According to DFT (PBEsol), monoclinic MgSnZn6O8 (Cm, No. 8) (remark: doubtful: the cell and its end members may not have kept one structure) has a mixing enthalpy with respect to Cm MgZn3O4 and Cm SnZn3O4 of 27.17 meV/atom.

According to LAK, a neutral missing bismuth atom in tetragonal La2BiO2 (I4/mmm, No. 139) (25-atom cell) has an electronic density of states near the Fermi level (within about 0.4 eV) of 0.216 states/eV per atom.

According to PW91, the (100) surface of CoFe (C2/m) (4.2 Å film) has an electronic density of states near the Fermi level (within about 0.2 eV) of 1.490 states/eV per atom, a degree of spin polarisation around E_F of -77.04 % and a maximum site-projected spin moment of 2.862 μ_B.

According to DFT (PBEsol), orthorhombic Co2LiCuO8 (Immm, No. 71) has a cell volume per atom of 9.1 Å^3/atom.

According to DFT (r2SCAN), the (001) facet of cubic MoO2 (Fd-3m, No. 227) (6.1 Å film) has a surface energy of 0.29 J/m^2.

At the HSE03 level, germanium replacing indium (next to 1 Ga and 3 S) in trigonal In3GaSe2S2 (P3m1, No. 156) (16.7% Ge) (remark: doubtful: the step to a band edge, which was taken from another method's bands, may not hold here) shows a calculated gap between the highest occupied and lowest unoccupied levels of 0.000 eV.

According to DFT (PBE), lithium replacing nickel (site 5 of 6) in orthorhombic Mn2FeCo3Ni6 (Pmm2, No. 25) (8.33% Li) has an electronic density of states near the Fermi level (within about 0.4 eV) of 1.086 states/eV per atom, a degree of spin polarisation around E_F of -18.57 %, a M_tot per cell of 32.65 μ_B and a maximum site-projected spin moment of 3.052 μ_B.

At the DFT (PBE) level, SnHf2SiO8 (P2) shows a mean nearest-neighbour (NN) distance of hafnium for a coordination number of 6 of 2.103 Å.